vdW-DF2 gives c-In2O3 a lattice constant a of 10.465 Å. In experiments on In2O3 (Ia-3), a = 10.14 Å (cubic).
revPBE+D3 predicts that antifluorite Rb2O has a lattice constant a of 6.818 Å. Experimentally, Rb2O (Fm-3m) has a = 6.74 Å (fluorite, X-ray diffraction).